According to PBEsol + Boltzmann transport with a constant relaxation time, LaPt₂B₂C in I4/mmm, no. 139 (r2SCAN-optimized geometry) (remark: the same calculation in r2SCAN missed its lab check on Hall coefficients for a constant mean free path) has a 295 K ordinary Hall coeff. (low field, B along a, − for electrons, + for holes) of -1.29 ×10⁻¹⁰ m³/C, an ordinary weak-field Hall coefficient at 295 K with the field along the c axis (negative for electron-like carriers) of -2.70 ×10⁻¹⁰ m³/C and an orientationally averaged weak-field ordinary Hall coefficient at 295 K of -1.76 ×10⁻¹⁰ m³/C.

At the PBEsol + Boltzmann transport with a constant mean free path level, BaAs₃ in C2/m, no. 12 (crystal structure from r²SCAN, lattice constants ordered c < b < a) (remark: the same calculation in r2SCAN missed its lab check; without dispersion, so weakly bound layers or chains may lie too far apart; it has a gap, or nearly one, in some functional, so may be no metal; so anisotropic that a polycrystal's value can lie far from the mean) shows an orientationally averaged weak-field ordinary Hall coefficient at 295 K of -35.2 ×10⁻¹⁰ m³/C.

According to HSE06 + Boltzmann transport with a constant relaxation time, Y₂Pt in Pnma, no. 62 (crystal structure from r2SCAN, cell edges b, a, c in order of increasing length) (remark: the same calculation in r2SCAN missed its lab check on Hall coefficients for a constant mean free path; so anisotropic that a polycrystal's value can lie far from the mean) has a 295 K ordinary Hall coeff. (low field, B along a, − for electrons, + for holes) of -2.30 ×10⁻¹⁰ m³/C, an ordinary Hall coefficient R_0 at 295 K in a weak field parallel to b (negative for electron-like carriers) of -9.02 ×10⁻¹⁰ m³/C, an ordinary weak-field Hall coefficient at 295 K with the field along the c axis (negative for electron-like carriers) of 1.84 ×10⁻¹⁰ m³/C and an orientationally averaged weak-field ordinary Hall coefficient at 295 K of -3.16 ×10⁻¹⁰ m³/C.

According to r2SCAN + Boltzmann transport with a constant relaxation time, YCoIn₅ in P4/mmm, no. 123 (r2SCAN-optimized geometry) (remark: this method missed its lab check on Hall coefficients for a constant mean free path) has a 295 K ordinary Hall coeff. (low field, B along a, − for electrons, + for holes) of 1.73 ×10⁻¹⁰ m³/C, an ordinary weak-field Hall coefficient at 295 K with the field along the c axis (negative for electron-like carriers) of -3.56 ×10⁻¹⁰ m³/C and an orientationally averaged weak-field ordinary Hall coefficient at 295 K of -0.031 ×10⁻¹⁰ m³/C.

According to LAK + Boltzmann transport with a constant relaxation time, MgHg₂ in I4/mmm, no. 139 (r2SCAN-optimized geometry) (remark: the same calculation in r2SCAN missed its lab check on Hall coefficients for a constant mean free path; a component's sign depends on the scattering that is assumed) has a 295 K ordinary Hall coeff. (low field, B along a, − for electrons, + for holes) of -1.44 ×10⁻¹⁰ m³/C, an ordinary weak-field Hall coefficient at 295 K with the field along the c axis (negative for electron-like carriers) of -2.39 ×10⁻¹⁰ m³/C and an orientationally averaged weak-field ordinary Hall coefficient at 295 K of -1.76 ×10⁻¹⁰ m³/C.

At the LAK + Boltzmann transport with a constant mean free path level, Ti₆Si₂B in P6̄2m, no. 189 (r2SCAN-optimized geometry) (remark: the same calculation in r2SCAN missed its lab check; so anisotropic that a polycrystal's value can lie far from the mean) shows a 295 K ordinary Hall coeff. (low field, B along a, − for electrons, + for holes) of 1.93 ×10⁻¹⁰ m³/C, an ordinary weak-field Hall coefficient at 295 K with the field along the c axis (negative for electron-like carriers) of 8.15 ×10⁻¹⁰ m³/C and an orientationally averaged weak-field ordinary Hall coefficient at 295 K of 4.01 ×10⁻¹⁰ m³/C.

At the r2SCAN + Boltzmann transport with electron-phonon scattering level, gamma-ZrH (remark: this method missed its lab check on Hall coefficients for a constant mean free path; so anisotropic that a polycrystal's value can lie far from the mean) shows a 295 K ordinary Hall coeff. (low field, B along a, − for electrons, + for holes) of 0.475 ×10⁻¹⁰ m³/C, an ordinary weak-field Hall coefficient at 295 K with the field along the c axis (negative for electron-like carriers) of 2.22 ×10⁻¹⁰ m³/C, an orientationally averaged weak-field ordinary Hall coefficient at 295 K of 1.06 ×10⁻¹⁰ m³/C and a phonon-limited Hall mobility at 295 K from direction-averaged transport coefficients of 4.3 cm²/Vs.

According to r2SCAN with spin–orbit coupling + Boltzmann transport with a constant mean free path, HfSb in Cmcm, no. 63 (r²SCAN geometry, a < b < c setting) (remark: the same calculation in r2SCAN missed its lab check; the mean Hall coefficient's sign depends on the scattering that is assumed) has a 295 K ordinary Hall coeff. (low field, B along a, − for electrons, + for holes) of 0.571 ×10⁻¹⁰ m³/C, an ordinary Hall coefficient R_0 at 295 K in a weak field parallel to b (negative for electron-like carriers) of 7.10 ×10⁻¹⁰ m³/C, an ordinary weak-field Hall coefficient at 295 K with the field along the c axis (negative for electron-like carriers) of 2.61 ×10⁻¹⁰ m³/C and an orientationally averaged weak-field ordinary Hall coefficient at 295 K of 3.43 ×10⁻¹⁰ m³/C.

According to r2SCAN + Boltzmann transport with a constant mean free path, Ta₂Se₃ in P2₁/m, no. 11 (crystal structure from r2SCAN, cell edges b, a, c in order of increasing length) (remark: this method missed its lab check; a component's sign depends on the scattering that is assumed; the bands' parts of the mean Hall coefficient nearly cancel, so unequal scattering could change even its sign; so anisotropic that a polycrystal's value can lie far from the mean) has an orientationally averaged weak-field ordinary Hall coefficient at 295 K of 3.62 ×10⁻¹⁰ m³/C.

At the r2SCAN with spin–orbit coupling + Boltzmann transport with a constant mean free path level, L12 ScGa3 in Pm-3m (r2SCAN structure) (remark: the same calculation in r2SCAN missed its lab check) shows an ordinary R_H at 295 K (low-field limit, negative if electron-like) of -1.69 ×10⁻¹⁰ m³/C.

At the HSE06 + Boltzmann transport with a constant relaxation time level, LiIrB in Fddd (r2SCAN structure, axes a < b < c) (remark: the same calculation in r2SCAN missed its lab check on Hall coefficients for a constant mean free path) shows a 295 K ordinary Hall coeff. (low field, B along a, − for electrons, + for holes) of 13.9 ×10⁻¹⁰ m³/C, an ordinary Hall coefficient R_0 at 295 K in a weak field parallel to b (negative for electron-like carriers) of 16.1 ×10⁻¹⁰ m³/C, an ordinary weak-field Hall coefficient at 295 K with the field along the c axis (negative for electron-like carriers) of -28.4 ×10⁻¹⁰ m³/C and an orientationally averaged weak-field ordinary Hall coefficient at 295 K of 0.528 ×10⁻¹⁰ m³/C.

At the PBEsol + Boltzmann transport with electron-phonon scattering level, LiPdGa₂ in Fm3̄m, no. 225 (remark: the same calculation in r2SCAN missed its lab check on Hall coefficients for a constant mean free path) shows an ordinary R_H at 295 K (low-field limit, negative if electron-like) of 1.04 ×10⁻¹⁰ m³/C and a 295 K carrier Hall mobility (phonon scattering only) of 11 cm²/Vs.

According to PBEsol + Boltzmann transport with a constant mean free path, 6H-CaAlSi (r2SCAN-optimized geometry) (remark: the same calculation in r2SCAN missed its lab check; the mean Hall coefficient's sign depends on the scattering that is assumed; so anisotropic that a polycrystal's value can lie far from the mean) has a 295 K ordinary Hall coeff. (low field, B along a, − for electrons, + for holes) of 0.704 ×10⁻¹⁰ m³/C, an ordinary weak-field Hall coefficient at 295 K with the field along the c axis (negative for electron-like carriers) of -1.15 ×10⁻¹⁰ m³/C and an orientationally averaged weak-field ordinary Hall coefficient at 295 K of 0.086 ×10⁻¹⁰ m³/C.

According to LAK + Boltzmann transport with a constant relaxation time, Sc4Ir7Si6 in Im-3m (r2SCAN structure) (remark: the same calculation in r2SCAN missed its lab check on Hall coefficients for a constant mean free path; the mean Hall coefficient's sign depends on the scattering that is assumed) has an ordinary R_H at 295 K (low-field limit, negative if electron-like) of -1.78 ×10⁻¹⁰ m³/C.

According to PBEsol + Boltzmann transport with a constant relaxation time, Mg₃Pd in P6₃/mmc, no. 194 (r2SCAN-optimized geometry) (remark: the same calculation in r2SCAN missed its lab check on Hall coefficients for a constant mean free path; a component's sign depends on the scattering that is assumed) has a 295 K ordinary Hall coeff. (low field, B along a, − for electrons, + for holes) of 0.152 ×10⁻¹⁰ m³/C, an ordinary weak-field Hall coefficient at 295 K with the field along the c axis (negative for electron-like carriers) of 1.09 ×10⁻¹⁰ m³/C and an orientationally averaged weak-field ordinary Hall coefficient at 295 K of 0.465 ×10⁻¹⁰ m³/C.

According to r2SCAN + Boltzmann transport with a constant relaxation time, Rh₅Ge₃ in Pbam, no. 55 (r²SCAN meta-GGA geometry, axes labelled b, a, c from longest to shortest) (remark: this method missed its lab check on Hall coefficients for a constant mean free path; a component's sign depends on the scattering that is assumed) has a 295 K ordinary Hall coeff. (low field, B along a, − for electrons, + for holes) of -0.801 ×10⁻¹⁰ m³/C, an ordinary Hall coefficient R_0 at 295 K in a weak field parallel to b (negative for electron-like carriers) of 2.39 ×10⁻¹⁰ m³/C, an ordinary weak-field Hall coefficient at 295 K with the field along the c axis (negative for electron-like carriers) of 0.091 ×10⁻¹⁰ m³/C and an orientationally averaged weak-field ordinary Hall coefficient at 295 K of 0.560 ×10⁻¹⁰ m³/C.

According to PBEsol + Boltzmann transport with a constant relaxation time, ScRhGe in P-62m (r2SCAN structure) (remark: the same calculation in r2SCAN missed its lab check on Hall coefficients for a constant mean free path; the mean Hall coefficient's sign depends on the scattering that is assumed; so anisotropic that a polycrystal's value can lie far from the mean) has a 295 K ordinary Hall coeff. (low field, B along a, − for electrons, + for holes) of 3.61 ×10⁻¹⁰ m³/C, an ordinary weak-field Hall coefficient at 295 K with the field along the c axis (negative for electron-like carriers) of -12.3 ×10⁻¹⁰ m³/C and an orientationally averaged weak-field ordinary Hall coefficient at 295 K of -1.71 ×10⁻¹⁰ m³/C.

According to PBEsol + Boltzmann transport with a constant relaxation time, AgTe3 in Im-3m (r2SCAN structure) (remark: the same calculation in r2SCAN missed its lab check on Hall coefficients for a constant mean free path; without dispersion, so weakly bound layers or chains may lie too far apart; the lattice has imaginary phonons at 295 K in one or more functionals) has an ordinary R_H at 295 K (low-field limit, negative if electron-like) of -1.67 ×10⁻¹⁰ m³/C.

At the LAK + Boltzmann transport with a constant mean free path level, Ba₅Al₅Pb in P6̄m2, no. 187 (r2SCAN-optimized geometry) (remark: the same calculation in r2SCAN missed its lab check) shows a 295 K ordinary Hall coeff. (low field, B along a, − for electrons, + for holes) of 14.1 ×10⁻¹⁰ m³/C, an ordinary weak-field Hall coefficient at 295 K with the field along the c axis (negative for electron-like carriers) of -2.49 ×10⁻¹⁰ m³/C and an orientationally averaged weak-field ordinary Hall coefficient at 295 K of 8.54 ×10⁻¹⁰ m³/C.

At the PBEsol + Boltzmann transport with a constant mean free path level, 6R-CaGe₂ (r2SCAN-optimized geometry) (remark: the same calculation in r2SCAN missed its lab check; the mean Hall coefficient's sign depends on the scattering that is assumed) shows a 295 K ordinary Hall coeff. (low field, B along a, − for electrons, + for holes) of -26.2 ×10⁻¹⁰ m³/C, an ordinary weak-field Hall coefficient at 295 K with the field along the c axis (negative for electron-like carriers) of -37.4 ×10⁻¹⁰ m³/C and an orientationally averaged weak-field ordinary Hall coefficient at 295 K of -29.9 ×10⁻¹⁰ m³/C.

At the r2SCAN + Boltzmann transport with a constant mean free path level, Lu₂Pd₂In in P4/mbm, no. 127 (r2SCAN-optimized geometry) (remark: this method missed its lab check; the bands' parts of the mean Hall coefficient nearly cancel, so unequal scattering could change even its sign) shows a 295 K ordinary Hall coeff. (low field, B along a, − for electrons, + for holes) of -1.27 ×10⁻¹⁰ m³/C, an ordinary weak-field Hall coefficient at 295 K with the field along the c axis (negative for electron-like carriers) of -2.40 ×10⁻¹⁰ m³/C and an orientationally averaged weak-field ordinary Hall coefficient at 295 K of -1.65 ×10⁻¹⁰ m³/C.

At the r2SCAN + Boltzmann transport with a constant relaxation time level, LuPt₂Si in Pnma, no. 62 (crystal structure from r²SCAN, lattice constants ordered c < b < a) (remark: this method missed its lab check on Hall coefficients for a constant mean free path) shows a 295 K ordinary Hall coeff. (low field, B along a, − for electrons, + for holes) of -3.74 ×10⁻¹⁰ m³/C, an ordinary Hall coefficient R_0 at 295 K in a weak field parallel to b (negative for electron-like carriers) of -3.35 ×10⁻¹⁰ m³/C, an ordinary weak-field Hall coefficient at 295 K with the field along the c axis (negative for electron-like carriers) of -1.88 ×10⁻¹⁰ m³/C and an orientationally averaged weak-field ordinary Hall coefficient at 295 K of -2.99 ×10⁻¹⁰ m³/C.

According to r2SCAN + Boltzmann transport with electron-phonon scattering, Ru₂NbAl in Fm3̄m, no. 225 (remark: this method missed its lab check on Hall coefficients for a constant mean free path; its Fermi surface is small, so slight doping could change this greatly; it has a gap, or nearly one, in some functional, so may be no metal) has an ordinary R_H at 295 K (low-field limit, negative if electron-like) of -97.1 ×10⁻¹⁰ m³/C and a 295 K carrier Hall mobility (phonon scattering only) of 200 cm²/Vs.

According to PBEsol + Boltzmann transport with a constant mean free path, Li₂PdGa in F4̄3m, no. 216 (r2SCAN-optimized geometry) (remark: the same calculation in r2SCAN missed its lab check; the mean Hall coefficient's sign depends on the scattering that is assumed) has an ordinary R_H at 295 K (low-field limit, negative if electron-like) of -0.075 ×10⁻¹⁰ m³/C.

According to PBEsol + Boltzmann transport with a constant relaxation time, CsCl-type LiPd in Pm-3m (r2SCAN structure) (remark: the same calculation in r2SCAN missed its lab check on Hall coefficients for a constant mean free path) has an ordinary R_H at 295 K (low-field limit, negative if electron-like) of -1.31 ×10⁻¹⁰ m³/C.

According to r2SCAN with spin–orbit coupling + Boltzmann transport with a constant relaxation time, CaPdCd in Pnma (r2SCAN structure, axes b < a < c) (remark: the same calculation in r2SCAN missed its lab check on Hall coefficients for a constant mean free path; a component's sign depends on the scattering that is assumed) has a 295 K ordinary Hall coeff. (low field, B along a, − for electrons, + for holes) of 0.077 ×10⁻¹⁰ m³/C, an ordinary Hall coefficient R_0 at 295 K in a weak field parallel to b (negative for electron-like carriers) of -1.42 ×10⁻¹⁰ m³/C, an ordinary weak-field Hall coefficient at 295 K with the field along the c axis (negative for electron-like carriers) of -0.755 ×10⁻¹⁰ m³/C and an orientationally averaged weak-field ordinary Hall coefficient at 295 K of -0.700 ×10⁻¹⁰ m³/C.

At the r2SCAN with spin–orbit coupling + Boltzmann transport with a constant mean free path level, YNi₄Si in Cmmm, no. 65 (r²SCAN meta-GGA geometry, axes labelled b, a, c from longest to shortest) (remark: the same calculation in r2SCAN missed its lab check) shows a 295 K ordinary Hall coeff. (low field, B along a, − for electrons, + for holes) of 0.738 ×10⁻¹⁰ m³/C, an ordinary Hall coefficient R_0 at 295 K in a weak field parallel to b (negative for electron-like carriers) of 0.357 ×10⁻¹⁰ m³/C, an ordinary weak-field Hall coefficient at 295 K with the field along the c axis (negative for electron-like carriers) of -0.444 ×10⁻¹⁰ m³/C and an orientationally averaged weak-field ordinary Hall coefficient at 295 K of 0.217 ×10⁻¹⁰ m³/C.

At the LAK + Boltzmann transport with a constant mean free path level, Lu2Pt in Pnma (r2SCAN structure, axes b < a < c) (remark: the same calculation in r2SCAN missed its lab check; a component's sign depends on the scattering that is assumed; so anisotropic that a polycrystal's value can lie far from the mean) shows a 295 K ordinary Hall coeff. (low field, B along a, − for electrons, + for holes) of -1.32 ×10⁻¹⁰ m³/C, an ordinary Hall coefficient R_0 at 295 K in a weak field parallel to b (negative for electron-like carriers) of -0.779 ×10⁻¹⁰ m³/C, an ordinary weak-field Hall coefficient at 295 K with the field along the c axis (negative for electron-like carriers) of 1.77 ×10⁻¹⁰ m³/C and an orientationally averaged weak-field ordinary Hall coefficient at 295 K of -0.112 ×10⁻¹⁰ m³/C.

According to r2SCAN + Boltzmann transport with a constant mean free path, Cu5Sn2Te7 in C2 (r2SCAN structure, axes b < c < a) (remark: this method missed its lab check; without dispersion, so weakly bound layers or chains may lie too far apart) has an orientationally averaged weak-field ordinary Hall coefficient at 295 K of 16.1 ×10⁻¹⁰ m³/C.

According to PBEsol + Boltzmann transport with a constant mean free path, SrCu₂Sn₂ in C2/m, no. 12 (crystal structure from r²SCAN, cell edges b, c, a in order of increasing length) (remark: the same calculation in r2SCAN missed its lab check) has an orientationally averaged weak-field ordinary Hall coefficient at 295 K of 2.23 ×10⁻¹⁰ m³/C.

At the LAK + Boltzmann transport with a constant relaxation time level, La2H5 in I41/amd (r2SCAN structure) (remark: the same calculation in r2SCAN missed its lab check on Hall coefficients for a constant mean free path; the mean Hall coefficient's sign depends on the scattering that is assumed) shows a 295 K ordinary Hall coeff. (low field, B along a, − for electrons, + for holes) of -0.981 ×10⁻¹⁰ m³/C, an ordinary weak-field Hall coefficient at 295 K with the field along the c axis (negative for electron-like carriers) of 19.0 ×10⁻¹⁰ m³/C and an orientationally averaged weak-field ordinary Hall coefficient at 295 K of 5.68 ×10⁻¹⁰ m³/C.

At the r2SCAN + Boltzmann transport with a constant relaxation time level, Li₄Ba₃Bi₄ in Immm, no. 71 (r²SCAN geometry, a < b < c setting) (remark: this method missed its lab check on Hall coefficients for a constant mean free path; without dispersion, so weakly bound layers or chains may lie too far apart; so anisotropic that a polycrystal's value can lie far from the mean) shows a 295 K ordinary Hall coeff. (low field, B along a, − for electrons, + for holes) of 31.4 ×10⁻¹⁰ m³/C, an ordinary Hall coefficient R_0 at 295 K in a weak field parallel to b (negative for electron-like carriers) of 184 ×10⁻¹⁰ m³/C, an ordinary weak-field Hall coefficient at 295 K with the field along the c axis (negative for electron-like carriers) of 17.2 ×10⁻¹⁰ m³/C and an orientationally averaged weak-field ordinary Hall coefficient at 295 K of 77.6 ×10⁻¹⁰ m³/C.